Relaxed structures from a DFT study of these cases:
- C on N's site with added H near the interface of SiO2 on the polar faces of GaN
- C on N's site near the interface of SiO2 on the polar faces of GaN

They can include metastable forms and reference structures, such as a clean host or a free molecule. Learned potentials proposed many of the starting structures, and made any amorphous part.

A periodic cell (CGa79H6N74O73Si33, charge +1), relaxed in HSE06:
266
Lattice="11.4786 0 0 -0.4415 11.4701 0 0.483 -0.349 25.1699" pbc="T T T"
N 2.31 8.855 0.447
N 8.464 7.211 0.509
N 4.597 11.119 0.615
N 9.387 4.189 0.707
N 6.25 4.886 0.75
N 3.228 5.739 0.721
N 0.126 6.487 0.721
N 5.415 8.017 0.694
N 10.715 9.571 0.831
N 1.895 0.466 0.857
N 10.317 1.194 0.913
N 7.199 1.929 0.904
N 1.015 3.473 0.855
N 7.724 10.358 0.857
N 4.112 2.725 0.972
Ga 10.26 7.742 1.244
Ga 4.078 9.354 1.217
Ga 8.016 5.439 1.251
Ga 1.887 7.069 1.261
Ga 7.202 8.552 1.318
Ga 1.034 10.094 1.314
Ga 6.76 0.117 1.386
Ga 3.723 0.887 1.352
Ga 8.978 2.435 1.428
Ga 2.768 4.002 1.434
Ga 11.13 4.747 1.354
Ga 5.001 6.209 1.366
Ga 0.567 1.708 1.496
Ga 5.881 3.189 1.518
Ga 9.459 10.894 1.491
N 8.062 5.5 3.249
N 10.258 7.781 3.239
N 4.095 9.319 3.225
N 3.68 0.893 3.338
N 11.153 4.73 3.318
N 4.988 6.26 3.313
N 1.903 7.05 3.253
N 7.191 8.539 3.277
N 1.026 10.073 3.283
N 6.752 0.122 3.352
N 0.585 1.682 3.422
N 8.95 2.437 3.387
N 5.868 3.191 3.436
N 2.769 3.982 3.372
N 9.42 10.847 3.42
Ga 9.379 4.241 3.929
Ga 3.22 5.775 3.941
Ga 0.124 6.53 3.89
Ga 8.513 7.267 3.914
Ga 5.418 8.052 3.915
Ga 2.352 8.82 3.925
Ga 10.746 9.544 3.937
Ga 1.913 0.379 3.957
Ga 10.29 1.172 4.01
Ga 7.188 1.901 4
Ga 4.084 2.681 3.995
Ga 1.003 3.478 3.985
Ga 6.317 4.997 3.956
Ga 7.638 10.316 3.961
Ga 4.544 11.08 3.955
N 1.893 0.383 5.918
N 7.169 1.914 5.946
N 0.998 3.465 5.927
N 9.382 4.234 5.885
N 6.303 4.994 5.909
N 3.234 5.763 5.898
N 0.13 6.528 5.878
N 8.516 7.282 5.88
N 5.432 8.045 5.898
N 2.354 8.828 5.896
N 10.751 9.56 5.897
N 7.636 10.32 5.926
N 4.544 11.086 5.927
N 10.286 1.163 5.969
N 4.074 2.692 5.953
Ga 3.65 0.889 6.547
Ga 8.935 2.448 6.503
Ga 5.852 3.215 6.55
Ga 2.752 3.994 6.545
Ga 11.15 4.739 6.494
Ga 8.072 5.497 6.542
Ga 1.912 7.04 6.495
Ga 10.272 7.798 6.528
Ga 9.415 10.816 6.529
Ga 6.754 0.123 6.556
Ga 0.595 1.673 6.55
Ga 4.996 6.265 6.556
Ga 7.196 8.539 6.556
Ga 4.117 9.306 6.566
Ga 1.019 10.082 6.565
N 8.899 2.45 8.446
N 1.94 7.041 8.431
N 6.761 0.127 8.521
N 3.633 0.886 8.504
N 0.6 1.672 8.517
N 5.807 3.198 8.505
N 2.706 4.009 8.496
N 11.127 4.731 8.454
C 7.929 5.595 8.538
N 5.011 6.26 8.535
N 10.284 7.827 8.493
N 7.202 8.556 8.534
N 4.137 9.3 8.55
N 1.024 10.094 8.548
N 9.433 10.809 8.489
Ga 10.277 1.153 9.006
Ga 0.163 6.54 9.001
Ga 7.136 1.935 9.13
Ga 4.027 2.702 9.068
Ga 2.34 8.796 9.139
Ga 4.54 11.122 9.122
Ga 1.905 0.391 9.229
Ga 0.984 3.446 9.194
Ga 9.462 4.114 9.151
Ga 3.21 5.762 9.183
Ga 8.553 7.324 9.244
Ga 5.472 8.017 9.216
Ga 10.764 9.559 9.212
Ga 7.677 10.347 9.168
Ga 6.225 4.914 9.309
N 10.215 1.199 10.878
N 0.215 6.535 10.865
N 3.97 2.757 10.951
N 9.343 4.221 11.037
N 7.106 1.96 11.075
N 3.221 5.767 11.101
N 2.37 8.805 11.086
N 7.737 10.376 11.112
N 4.524 11.15 11.106
N 0.873 3.435 11.202
N 8.518 7.298 11.217
N 5.484 8.049 11.23
N 1.916 0.415 11.279
N 6.189 4.939 11.298
N 10.791 9.502 11.252
Ga 4.125 9.339 11.474
Ga 11.107 4.868 11.614
Ga 6.785 0.159 11.695
Ga 3.734 1.045 11.742
Ga 0.416 1.572 11.714
Ga 8.892 2.41 11.661
Ga 10.355 7.615 11.696
Ga 9.53 10.917 11.677
Ga 5.696 3.108 11.764
Ga 2.706 4 11.793
Ga 7.993 5.479 11.774
Ga 1.893 7.012 11.781
Ga 7.262 8.637 11.905
Ga 1.097 10.043 11.925
Ga 4.898 6.273 11.986
O 10.626 6.037 13.056
O 10.964 0.372 13.162
O 4.861 2.054 13.213
H 2.689 3.935 13.32
H 1.664 6.937 13.292
O 6.65 -0.126 13.437
O 8.961 2.035 13.421
O 8.198 5.273 13.545
O 7.385 8.974 13.685
O 1.484 9.781 13.663
O 4.778 6.393 13.798
Si 9.832 0.961 14.246
Si 9.601 5.575 14.253
Si 7.071 10.395 14.402
O 8.508 11.149 14.707
Si 4.942 2.433 14.824
O 6.05 3.633 14.882
O 3.137 8.074 14.921
O 10.147 4.261 14.981
Si 2.381 9.5 14.96
O 3.555 10.63 14.972
Si 3.913 6.675 15.138
O 3.492 2.925 15.324
O 2.803 5.486 15.317
O 9.599 6.837 15.26
O 10.589 1.695 15.46
O 5.405 1.205 15.746
O 0.976 3.509 15.703
O 6.114 10.279 15.712
Si 2.484 4.031 15.944
Si 10.892 3.213 15.956
O 7.364 5.837 16.018
Si 4.734 11.087 15.992
Si 6.771 4.313 16.173
O 1.518 9.583 16.305
Si 8.507 6.94 16.44
O 4.771 6.779 16.545
O 7.899 3.299 16.711
O 8.183 8.515 16.671
O 10.491 9.857 16.859
O 5.618 4.444 17.303
O 10.34 3.342 17.484
O 2.633 4.122 17.522
Si 0.483 9.587 17.517
Si 9.019 9.641 17.503
O 4.239 10.804 17.499
O 8.111 10.965 17.689
Si 5.265 5.932 17.863
O 9.109 6.448 17.855
Si 8.809 3.198 18.058
O 0.531 8.159 18.299
O 0.891 10.789 18.539
O 6.603 6.428 18.679
O 8.561 1.813 18.826
Si 2.75 4.863 18.934
O 4.066 5.815 18.93
Si 4.881 -0.187 19.034
Si 8.01 0.308 18.998
O 9.382 9.196 19.02
O 8.348 4.357 19.099
Si 8.133 5.964 19.059
O 6.423 0.258 19.156
O 1.459 5.795 19.213
O 3.997 1.148 19.292
Si 0.991 7.295 19.594
O 2.907 3.646 19.961
O 4.029 10.036 20.009
Si 1.193 -0.145 20.068
O 2.267 8.039 20.243
O 1.649 1.391 20.287
Si 3.128 2.089 20.293
O 8.156 11.081 20.343
O 8.601 6.623 20.445
Si 9.434 10.104 20.369
O 10.698 11.095 20.503
O 11.229 7.138 20.646
Si 2.871 9.366 20.938
O 1.685 10.456 21.052
Si 9.767 7.364 21.289
O 9.473 8.947 21.48
O 3.956 2.187 21.675
O 5.362 0.048 22.343
O 3.248 8.925 22.463
Si 4.834 1.479 22.808
O 9.653 6.754 22.813
O 5.731 8.961 23.422
O 4.94 4.497 23.5
O 1.14 7.643 23.524
O 6.037 2.249 23.583
O 9.792 2.232 23.628
O 11.067 4.599 23.552
O 2.342 5.037 23.569
O 8.373 4.419 23.651
O 6.976 6.564 23.66
O 7.794 -0.247 23.83
O 1.129 1.18 23.752
O 4.275 6.921 23.817
O 8.317 8.635 23.844
Si 2.307 8.695 23.78
O 9.915 10.648 23.849
Ga 5.61 10.701 23.779
Ga 0.78 5.895 23.923
Si 8.531 7.049 23.935
O 1.664 10.194 23.887
O 3.708 1.029 23.958
Si 9.802 3.771 24.049
Ga 6.611 4.007 23.959
Ga 10.862 0.89 24.1
Si 3.788 5.388 24.09
Si 5.741 7.559 24.091
Si 2.324 0.273 24.266
Si 8.449 10.166 24.257
H 7.651 1.542 25.049
H 1.51 3.067 25.003
H 11.143 9.347 24.986
H 4.675 2.392 25.127

A periodic cell (CGa79H6N74O73Si33, net moment 1 μB), relaxed in HSE06:
266
Lattice="11.4786 0 0 -0.4415 11.4701 0 0.483 -0.349 25.1699" pbc="T T T"
N 2.311 8.855 0.445
N 8.465 7.213 0.509
N 4.599 11.121 0.615
N 9.388 4.19 0.701
N 6.253 4.887 0.747
N 3.231 5.739 0.72
N 0.127 6.488 0.72
N 5.416 8.018 0.695
N 10.717 9.572 0.828
N 1.896 0.466 0.855
N 10.319 1.195 0.909
N 7.2 1.93 0.901
N 1.018 3.473 0.852
N 7.725 10.361 0.854
N 4.115 2.726 0.971
Ga 4.08 9.355 1.226
Ga 8.019 5.44 1.261
Ga 1.889 7.069 1.269
Ga 10.262 7.743 1.253
Ga 7.204 8.554 1.327
Ga 1.035 10.095 1.321
Ga 6.762 0.12 1.394
Ga 3.724 0.889 1.361
Ga 8.98 2.437 1.432
Ga 2.77 4.001 1.439
Ga 11.132 4.746 1.359
Ga 5.004 6.209 1.374
Ga 0.569 1.709 1.5
Ga 5.884 3.191 1.525
Ga 9.46 10.895 1.495
N 8.065 5.5 3.248
N 10.259 7.78 3.239
N 4.097 9.32 3.226
N 3.683 0.894 3.338
N 11.156 4.729 3.313
N 4.991 6.26 3.313
N 1.905 7.051 3.252
N 7.193 8.54 3.277
N 1.027 10.073 3.282
N 6.755 0.123 3.351
N 0.587 1.682 3.42
N 8.953 2.436 3.382
N 5.872 3.194 3.436
N 2.773 3.983 3.371
N 9.422 10.848 3.417
Ga 9.383 4.24 3.94
Ga 0.125 6.528 3.9
Ga 8.514 7.266 3.927
Ga 5.42 8.051 3.926
Ga 2.353 8.819 3.932
Ga 10.747 9.543 3.945
Ga 1.915 0.38 3.965
Ga 10.292 1.172 4.019
Ga 7.192 1.904 4.008
Ga 4.088 2.684 4.004
Ga 1.005 3.478 3.993
Ga 6.322 5 3.973
Ga 3.223 5.775 3.95
Ga 7.639 10.317 3.971
Ga 4.547 11.081 3.964
N 1.898 0.382 5.917
N 7.173 1.915 5.944
N 1.004 3.462 5.925
N 9.391 4.228 5.88
N 6.313 4.998 5.916
N 3.236 5.763 5.897
N 0.131 6.525 5.875
N 8.516 7.28 5.882
N 5.433 8.046 5.899
N 2.355 8.827 5.894
N 10.752 9.558 5.897
N 7.638 10.321 5.926
N 4.547 11.087 5.927
N 10.29 1.159 5.965
N 4.08 2.693 5.953
Ga 8.942 2.448 6.517
Ga 11.152 4.732 6.511
Ga 1.911 7.037 6.502
Ga 10.271 7.794 6.537
Ga 9.417 10.816 6.539
Ga 6.758 0.127 6.565
Ga 3.654 0.892 6.553
Ga 0.597 1.672 6.558
Ga 5.86 3.22 6.56
Ga 2.755 3.995 6.553
Ga 8.088 5.492 6.568
Ga 4.998 6.264 6.574
Ga 7.198 8.54 6.57
Ga 4.119 9.306 6.573
Ga 1.019 10.081 6.569
N 8.913 2.435 8.449
N 1.925 7.041 8.431
N 6.759 0.139 8.522
N 3.635 0.892 8.505
N 0.603 1.668 8.517
N 5.813 3.206 8.506
N 2.71 4.008 8.496
N 11.135 4.718 8.46
N 4.986 6.263 8.54
N 10.277 7.825 8.492
N 7.196 8.577 8.537
N 1.021 10.095 8.546
N 9.434 10.809 8.492
C 7.979 5.557 8.561
N 4.13 9.306 8.55
Ga 10.271 1.161 9.006
Ga 0.149 6.531 8.996
Ga 7.146 1.947 9.126
Ga 4.034 2.715 9.064
Ga 9.404 4.16 9.12
Ga 2.333 8.793 9.135
Ga 4.543 11.127 9.119
Ga 1.904 0.393 9.222
Ga 0.976 3.455 9.182
Ga 3.208 5.769 9.178
Ga 8.524 7.314 9.221
Ga 5.47 8.015 9.206
Ga 10.757 9.554 9.204
Ga 7.671 10.351 9.166
Ga 6.242 4.947 9.288
N 10.222 1.193 10.882
N 3.973 2.757 10.949
N 0.21 6.529 10.863
N 9.341 4.216 11.043
N 7.111 1.962 11.075
N 3.215 5.768 11.101
N 2.367 8.804 11.084
N 7.735 10.379 11.115
N 4.527 11.15 11.105
N 0.881 3.434 11.199
N 8.511 7.299 11.214
N 5.481 8.049 11.228
N 10.791 9.499 11.247
N 1.919 0.41 11.277
N 6.188 4.946 11.296
Ga 4.124 9.337 11.458
Ga 11.095 4.854 11.597
Ga 6.789 0.164 11.692
Ga 3.735 1.044 11.727
Ga 0.423 1.576 11.695
Ga 8.903 2.418 11.652
Ga 5.702 3.115 11.744
Ga 10.347 7.611 11.673
Ga 9.533 10.916 11.669
Ga 2.703 3.999 11.785
Ga 8 5.469 11.759
Ga 1.885 7.006 11.775
Ga 7.262 8.635 11.896
Ga 1.095 10.039 11.916
Ga 4.897 6.27 11.973
O 10.633 6.024 13.058
O 10.96 0.353 13.168
O 4.861 2.056 13.212
H 2.698 3.934 13.315
H 1.661 6.953 13.289
O 6.646 -0.119 13.44
O 8.96 2.026 13.418
O 8.191 5.284 13.544
O 7.377 8.976 13.683
O 1.481 9.78 13.661
O 4.77 6.395 13.796
Si 9.829 0.952 14.239
Si 9.599 5.573 14.241
Si 7.067 10.397 14.396
O 8.5 11.149 14.723
Si 4.939 2.431 14.815
O 6.045 3.633 14.887
O 3.134 8.076 14.938
O 10.13 4.262 14.993
Si 2.376 9.5 14.954
O 3.548 10.632 14.975
Si 3.911 6.675 15.132
O 3.491 2.923 15.331
O 2.799 5.488 15.325
O 9.599 6.832 15.26
O 10.584 1.69 15.459
O 5.399 1.207 15.749
O 0.969 3.508 15.701
O 6.109 10.278 15.71
Si 10.883 3.208 15.948
Si 2.478 4.029 15.938
O 7.359 5.834 16.028
Si 4.732 11.088 15.986
Si 6.768 4.309 16.173
O 1.515 9.586 16.304
Si 8.508 6.935 16.435
O 4.771 6.775 16.544
O 7.894 3.295 16.715
O 8.18 8.51 16.674
O 10.488 9.857 16.861
O 5.618 4.439 17.31
O 10.339 3.333 17.485
O 2.622 4.118 17.521
Si 0.481 9.587 17.514
Si 9.014 9.639 17.5
O 4.24 10.803 17.497
O 8.107 10.963 17.692
Si 5.264 5.929 17.859
O 9.108 6.448 17.855
Si 8.809 3.195 18.057
O 0.529 8.159 18.298
O 0.889 10.787 18.539
O 6.599 6.424 18.684
O 8.557 1.812 18.831
Si 2.747 4.86 18.929
O 4.063 5.812 18.927
Si 4.879 -0.19 19.03
Si 8.007 0.307 19
O 9.379 9.196 19.019
O 8.35 4.355 19.101
Si 8.131 5.962 19.057
O 6.421 0.256 19.162
O 1.458 5.794 19.215
O 3.994 1.146 19.288
Si 0.989 7.294 19.593
O 2.906 3.644 19.958
O 4.026 10.035 20.007
Si 1.192 -0.147 20.067
O 2.264 8.04 20.241
O 1.648 1.391 20.284
Si 3.127 2.087 20.29
O 8.155 11.08 20.344
O 8.6 6.622 20.444
Si 9.433 10.102 20.367
O 10.698 11.094 20.502
O 11.227 7.137 20.644
Si 2.87 9.365 20.941
O 1.685 10.456 21.051
Si 9.765 7.362 21.29
O 9.473 8.945 21.477
O 3.957 2.182 21.67
O 5.36 0.043 22.349
O 3.249 8.922 22.462
Si 4.834 1.478 22.808
O 9.65 6.755 22.812
O 5.732 8.961 23.422
O 4.941 4.498 23.498
O 11.065 4.606 23.545
O 1.144 7.644 23.52
O 9.803 2.237 23.617
O 6.039 2.251 23.574
O 8.373 4.413 23.64
O 2.345 5.04 23.566
O 1.131 1.176 23.743
O 6.979 6.568 23.661
O 7.794 -0.247 23.821
O 4.278 6.921 23.816
O 8.32 8.639 23.839
Si 2.311 8.695 23.785
Ga 5.609 10.701 23.79
O 9.913 10.652 23.84
Ga 0.783 5.896 23.931
Si 8.532 7.054 23.94
O 1.671 10.196 23.882
O 3.706 1.036 23.956
Si 9.803 3.773 24.047
Ga 6.612 4.008 23.965
Ga 10.864 0.892 24.104
Si 3.79 5.389 24.094
Si 5.742 7.561 24.096
Si 2.326 0.274 24.267
Si 8.45 10.169 24.257
H 7.651 1.543 25.047
H 1.514 3.066 25.001
H 11.145 9.346 24.984
H 4.676 2.391 25.126

A periodic cell (CGa79H6N74O73Si33, charge -1), relaxed in HSE06:
266
Lattice="11.4786 0 0 -0.4415 11.4701 0 0.483 -0.349 25.1699" pbc="T T T"
N 2.323 8.872 0.443
N 8.478 7.231 0.509
N 4.615 11.14 0.613
N 9.403 4.206 0.695
N 6.269 4.903 0.738
N 3.244 5.754 0.715
N 0.14 6.501 0.721
N 5.431 8.039 0.691
N 10.732 9.59 0.828
N 7.742 10.381 0.849
N 1.912 0.483 0.856
N 10.336 1.211 0.907
N 7.22 1.947 0.894
N 1.033 3.489 0.852
N 4.133 2.743 0.967
Ga 4.095 9.373 1.23
Ga 8.035 5.456 1.267
Ga 1.902 7.083 1.273
Ga 10.278 7.761 1.26
Ga 7.219 8.574 1.332
Ga 1.05 10.111 1.329
Ga 6.78 0.139 1.4
Ga 3.741 0.906 1.367
Ga 8.998 2.455 1.44
Ga 2.787 4.017 1.442
Ga 11.145 4.76 1.369
Ga 5.02 6.226 1.371
Ga 0.584 1.727 1.508
Ga 5.904 3.208 1.523
Ga 9.476 10.913 1.502
N 8.085 5.518 3.242
N 1.923 7.069 3.246
N 10.278 7.799 3.236
N 4.117 9.34 3.221
N 3.704 0.91 3.337
N 11.174 4.745 3.315
N 5.011 6.281 3.302
N 7.214 8.562 3.273
N 1.047 10.092 3.284
N 6.779 0.144 3.351
N 0.608 1.7 3.422
N 8.978 2.456 3.381
N 5.897 3.209 3.428
N 2.793 4 3.369
N 9.443 10.869 3.418
Ga 3.244 5.795 3.949
Ga 0.143 6.544 3.907
Ga 8.532 7.283 3.936
Ga 5.443 8.069 3.929
Ga 2.375 8.836 3.935
Ga 1.936 0.4 3.973
Ga 10.312 1.193 4.035
Ga 7.221 1.926 4.019
Ga 4.116 2.703 4.004
Ga 1.024 3.497 4.005
Ga 9.4 4.26 3.964
Ga 6.342 5.019 3.977
Ga 10.765 9.561 3.954
Ga 7.663 10.335 3.982
Ga 4.573 11.1 3.969
N 1.927 0.401 5.921
N 7.213 1.938 5.949
N 4.115 2.71 5.943
N 1.03 3.48 5.931
N 9.406 4.253 5.89
N 6.326 5.019 5.898
N 3.258 5.788 5.886
N 0.154 6.543 5.87
N 8.538 7.304 5.871
N 5.461 8.069 5.892
N 2.384 8.845 5.89
N 10.777 9.578 5.899
N 7.669 10.344 5.928
N 4.581 11.106 5.924
N 10.32 1.181 5.973
Ga 3.689 0.913 6.548
Ga 2.792 4.016 6.542
Ga 11.165 4.752 6.531
Ga 1.931 7.053 6.506
Ga 10.289 7.807 6.542
Ga 6.795 0.151 6.575
Ga 0.623 1.691 6.574
Ga 8.978 2.479 6.561
Ga 5.898 3.245 6.563
Ga 8.083 5.527 6.627
Ga 5.024 6.284 6.573
Ga 7.229 8.559 6.579
Ga 4.149 9.324 6.576
Ga 1.047 10.095 6.569
Ga 9.446 10.841 6.558
N 1.949 7.061 8.43
N 6.804 0.162 8.524
N 3.685 0.913 8.494
N 0.65 1.682 8.541
N 8.981 2.435 8.487
N 5.868 3.225 8.502
N 2.777 4.028 8.475
N 11.193 4.729 8.466
N 4.998 6.292 8.527
N 10.309 7.837 8.485
N 7.232 8.601 8.537
N 4.164 9.328 8.546
N 1.059 10.106 8.537
N 9.473 10.83 8.506
C 8.07 5.52 8.575
Ga 0.173 6.539 8.998
Ga 10.307 1.175 9.051
Ga 7.207 1.973 9.136
Ga 4.094 2.74 9.052
Ga 1.034 3.508 9.131
Ga 9.397 4.241 9.143
Ga 2.37 8.806 9.133
Ga 4.592 11.146 9.112
Ga 1.965 0.395 9.193
Ga 6.318 5.008 9.232
Ga 3.248 5.796 9.163
Ga 8.542 7.282 9.198
Ga 5.511 8.029 9.197
Ga 10.787 9.56 9.2
Ga 7.707 10.361 9.177
N 4.031 2.771 10.936
N 0.248 6.541 10.87
N 10.317 1.182 10.958
N 7.17 1.961 11.092
N 0.978 3.502 11.143
N 9.417 4.182 11.112
N 3.266 5.796 11.086
N 2.409 8.823 11.082
N 7.771 10.384 11.122
N 4.571 11.166 11.084
N 8.551 7.3 11.215
N 5.521 8.063 11.227
N 10.832 9.498 11.209
N 1.984 0.419 11.278
N 6.235 4.966 11.286
Ga 4.17 9.357 11.447
Ga 0.565 1.676 11.486
Ga 11.14 4.863 11.605
Ga 6.833 0.166 11.711
Ga 3.803 1.061 11.728
Ga 8.971 2.407 11.713
Ga 5.764 3.136 11.709
Ga 8.06 5.456 11.745
Ga 10.38 7.627 11.651
Ga 9.564 10.884 11.727
Ga 2.782 4.034 11.763
Ga 1.928 7.02 11.767
Ga 7.305 8.634 11.899
Ga 1.109 10.042 11.902
Ga 4.947 6.284 11.964
O 10.691 6.01 13.09
O 4.876 2.029 13.198
O 10.737 -0.004 13.333
H 2.759 3.949 13.293
H 1.725 6.936 13.282
O 8.893 1.885 13.446
O 6.122 11.236 13.429
O 8.214 5.301 13.546
O 1.434 9.7 13.646
O 7.407 8.949 13.7
O 4.751 6.403 13.795
Si 9.631 5.544 14.238
Si 9.719 0.806 14.313
Si 6.977 10.326 14.439
Si 4.933 2.388 14.8
O 6.038 3.592 14.887
O 10.121 4.197 14.969
O 3.11 8.058 14.996
Si 2.311 9.461 14.953
O 3.431 10.643 14.989
O 8.284 11.16 14.96
Si 3.892 6.651 15.134
O 3.485 2.884 15.32
O 2.787 5.45 15.324
O 9.623 6.771 15.3
O 10.56 1.614 15.45
O 5.383 1.155 15.732
O 0.957 3.445 15.686
O 5.954 10.14 15.698
Si 10.865 3.132 15.918
Si 2.462 3.984 15.921
O 7.35 5.787 16.04
Si 4.646 11.046 15.981
Si 6.758 4.264 16.173
O 1.43 9.548 16.292
Si 8.501 6.886 16.439
O 4.756 6.724 16.551
O 7.878 3.244 16.717
O 8.143 8.457 16.666
O 10.418 9.861 16.881
O 5.607 4.388 17.312
O 10.327 3.273 17.464
O 2.601 4.07 17.508
Si 0.417 9.582 17.513
Si 8.94 9.607 17.495
O 4.171 10.799 17.506
O 7.997 10.9 17.715
Si 5.247 5.876 17.861
O 9.089 6.418 17.872
Si 8.803 3.143 18.049
O 0.474 8.164 18.317
O 0.847 10.788 18.526
O 6.578 6.363 18.703
O 8.541 1.763 18.831
Si 2.708 4.827 18.909
O 4.041 5.755 18.926
Si 4.82 -0.188 19.031
Si 7.946 0.276 19.015
O 9.308 9.158 19.016
O 8.353 4.306 19.097
Si 8.117 5.913 19.065
O 6.358 0.267 19.182
O 1.427 5.783 19.166
O 3.932 1.146 19.282
Si 0.961 7.274 19.581
O 2.82 3.624 19.963
O 3.97 10.04 20.012
Si 1.139 -0.175 20.064
O 2.251 7.999 20.229
O 1.609 1.352 20.324
Si 3.076 2.075 20.302
Si 9.378 10.071 20.356
O 8.092 11.04 20.357
O 8.587 6.57 20.456
O 10.635 11.077 20.471
O 11.213 7.102 20.646
Si 2.826 9.338 20.933
O 1.606 10.39 21.039
Si 9.75 7.332 21.288
O 9.454 8.916 21.466
O 3.943 2.183 21.659
O 5.357 0.053 22.35
O 3.233 8.909 22.449
Si 4.835 1.492 22.799
O 9.65 6.754 22.82
O 5.733 8.979 23.415
O 6.046 2.268 23.548
O 4.949 4.513 23.492
O 11.077 4.619 23.537
O 1.136 7.664 23.533
O 9.822 2.251 23.609
O 8.382 4.415 23.63
O 2.356 5.066 23.559
O 1.144 1.188 23.74
O 6.989 6.586 23.66
O 7.806 -0.233 23.811
O 4.292 6.937 23.814
Si 2.313 8.707 23.79
O 8.33 8.657 23.835
Ga 5.619 10.72 23.793
O 9.925 10.669 23.829
Ga 0.789 5.91 23.938
Si 8.54 7.074 23.949
O 1.696 10.217 23.875
O 3.714 1.063 23.956
Si 9.815 3.786 24.045
Ga 6.622 4.022 23.963
Ga 10.878 0.906 24.109
Si 3.802 5.406 24.093
Si 5.753 7.582 24.096
Si 2.34 0.293 24.272
Si 8.463 10.188 24.256
H 7.677 1.557 25.041
H 1.527 3.082 25.001
H 11.16 9.363 24.984
H 4.688 2.405 25.123
